Computed values

DFT (LDA) run on Sc2TaC2 [C2/c] (remark: doubtful: it includes the strain energy of another functional's geometry) finished: E_f = -0.70 eV atom⁻¹
WC run on Ag₂CuSbTe₄ [I4̄2m, No. 121] (remark: doubtful: it includes the strain energy of another functional's geometry) finished: E_f = 0.03 eV atom⁻¹
vdW-DF3-opt1 run on Hg₆Cu [R3̄m, No. 166] finished: E_f = 0.13 eV atom⁻¹
DFT-r2SCAN run on Sr2MgBN3 [P4/mmm] finished: E_f = -0.95 eV atom⁻¹
DFT-PBEsol run on Pt5Ge [C2/m] finished: E_f = -0.15 eV atom⁻¹
DFT-HSE06 run on VCrIr₆ [P4/mmm, No. 123] (remark: doubtful: it includes the strain energy of another functional's geometry) finished: E_f = -0.38 eV atom⁻¹
DFT-r2SCAN run on Li₂Ti₃NbO₈ [P4₃32, No. 212] finished: E_f = -2.95 eV atom⁻¹
DFT-r2SCAN run on In4Bi [Cmce] finished: E_f = 0.01 eV atom⁻¹
PET-OMat-S (machine-learned potential) run on SrNi2In2 [C2/m] finished: E_f = -0.27 eV atom⁻¹
DFT-PBEsol run on TiGa₄ [Im3̄m, No. 229] finished: E_f = 0.01 eV atom⁻¹
PET-OMat-S (machine-learned potential) run on MoIrCuAl₅ [P3m1, No. 156] finished: E_f = -0.34 eV atom⁻¹
PET-OMAD-S (machine-learned potential) run on SrSnS₂ [Pmc2₁, No. 26] finished: E_f = -1.35 eV atom⁻¹
LAK run on CuIn₃ [P6₃/mmc, No. 194] (remark: doubtful: it includes the strain energy of another functional's geometry) finished: E_f = 0.17 eV atom⁻¹
DFT (LDA) run on Pt₃Ag₅ [P4/mmm, No. 123] finished: E_f = 0.00 eV atom⁻¹
r2SCAN+rVV10 run on SnZr₃S₄Se₄ [P3m1, No. 156] (remark: doubtful: it includes the strain energy of another functional's geometry) finished: E_f = -1.37 eV atom⁻¹
MACE-MPA-0 (machine-learned potential) run on TiVCr₂N₄ [Pm, No. 6] finished: E_f = -0.92 eV atom⁻¹